Calculated properties

NbRuCu (I4mm), (110) surface plane, 11.4 Å film by PBEsol -> N(E) within ~0.2 eV of EF 0.636 states/eV per atom
CsHgInCl6 (P312), (11-20) surface plane, 10.1 Å film by PBEsol -> ionisation energy 7.38 eV
Ag13In3 (Amm2), neutral Ag-site vacancy (site 5 of 7), 32-atom cell by r²SCAN -> mean radial displacement of the defect's first coordination shell (positive outward) -0.044 Å, maximum host-atom displacement Δr_max 0.156 Å
MgP2 (P4_32_12), Li-on-Mg substitution, 1 in 16 by HSE06 -> calculated maximum gap around the Fermi energy 1.875 eV, calculated ε(lowest unoccupied) − ε(highest occupied) 0.000 eV
Ga3AlN2P2 (Amm2), Pb-on-Al substitution, 1 in 4 by PBEsol -> ΔE_sub 3.23 eV
Ge5Si3C6 (P1), neutral Ge self-interstitial, 28-atom cell, from the pure elements by r2SCAN+D3(BJ)-ATM -> defect formation energy 4.74 eV
RuCl2Br (Cc), neutral Cl-site vacancy (site 1 of 2), 32-atom cell by r2SCAN+D3(BJ) -> N(E) within ~0.4 eV of EF 0.629 states/eV per atom
NbVB2 (I4_1md) by PBEsol -> volume per atom 10.1 A^3/atom
Zr3Co2Ag (P4/mmm) by HSE12s -> calculated band-gap energy 0.00 eV
GaAlS2Se (Cm), (010) surface plane, 9.3 Å film by HISS (remark: doubtful: it includes the strain energy of another functional's geometry) -> surface energy 0.47 J m⁻²
Ca3Cu2Al7 (C2/m), Fe substituting for Cu, 1 in 6 by PBEsol -> ΔE_sub 0.65 eV
Pd5Te (C2/m), (010) surface, 4.0 Å film by PBEsol (remark: doubtful) -> N(E) within ~0.2 eV of EF 1.052 states/eV per atom
RbKC2 (Pnma), (010) surface plane, 5.7 Å film by HISS -> electron affinity 0.62 eV
ZrIrP (P-62m) by PET-MAD-S 1.6 (machine-learned potential) -> lowest optical-branch frequency at the BZ center (negative for an imaginary mode) 79.20 cm^-1
CsAgC2 (P4_2/mmc), neutral H interstitial, 32-atom cell by LDA -> total magnetic moment per cell 1 μ_B, maximum spin magnetic moment on a single atom 0.439 μ_B
K2Al2SeSTe2 (C2) by AM05 (remark: doubtful: it includes the strain energy of another functional's geometry) -> formation energy from the elements -0.89 eV atom⁻¹
Ba3As2Sb (P-62m) by BEEF-vdW -> volume per atom 39.8 A^3/atom
Y2IrSi2 (P4/mbm), (100) surface, 9.7 Å film by r2SCAN+SOC -> calculated band-gap energy 0.00 eV
Sr2SbSnAs (P-1), Si-on-As substitution, 1 in 6 by HSE06 -> calculated maximum gap around the Fermi energy 0.442 eV, calculated ε(lowest unoccupied) − ε(highest occupied) 0.442 eV, total magnetic moment per cell 1 μ_B, maximum spin magnetic moment on a single atom 0.207 μ_B
La3Pt3P2 (Cmcm), (001) surface plane, 7.7 Å film by PBEsol -> workfunction 3.88 eV
HfCu4Al (F-43m), neutral Cu on the Hf site, 48-atom cell by LDA -> N(E) within ~0.4 eV of EF 0.367 states/eV per atom
Mo2C, (11-20) film, about 10 Å thick, with Cr for the outermost Mo by HSE06 (remark: doubtful: the result may owe much to the strain of another method's geometry) -> magnetization M 0.61 μ_B/atom
MgAuSb (F-43m), (110) surface plane, 6.8 Å film by r²SCAN -> surface energy 0.70 J m⁻²
TiMoSi (P-62m), (10-10) surface plane, 5.9 Å film by HSE06 -> calculated band-gap energy 0.00 eV
2H-WS2 (P63/mmc), Ba substituting for W, 1 in 8 by r2SCAN+D3(BJ) -> unit-cell edge length a 3.302 Å, unit-cell edge length c 12.30 Å, mean dopant–neighbour distance over the 6 closest atoms 2.728 Å, change in average atomic volume 7.687 %
Cd4ZnSeTe4 (R3m), (11-20) surface plane, 6.7 Å film by HSE06 -> ionisation energy 5.83 eV
ZrTiV4Ge4 (P4/m) by LDA (VWN) -> N(E) within ~0.4 eV of EF 0.673 states/eV per atom
TaP (I4_1md), neutral C interstitial, 36-atom cell, Ta-rich by r2SCAN+D3(BJ) (remark: doubtful) -> defect formation energy 3.32 eV
Hf2WTiO8 (C2), neutral O-site vacancy (next to 1 Hf, 1 Ti and 1 W), 36-atom cell by HSE06 -> N(E) within ~0.4 eV of EF 0.062 states/eV per atom, spin polarization near the Fermi level 96.21 %, total magnetic moment per cell 6 μ_B, maximum spin magnetic moment on a single atom 1.010 μ_B
V2NAs (P6_3/mmc), (11-20) surface plane, 6.1 Å film by r²SCAN -> N(E) within ~0.2 eV of EF 0.825 states/eV per atom
ScPdNi4 (F-43m) by HSE06 -> calculated band-gap energy 0.00 eV
Mn3Sn2S2 (R-3m), neutral Sn-site vacancy (6-fold site), 28-atom cell by rev-vdW-DF2+U (remark: doubtful: the moment doesn't fit the electron count, so bands are partly filled on this k-mesh) -> total magnetic moment per cell 40.35 μ_B, maximum spin magnetic moment on a single atom 3.578 μ_B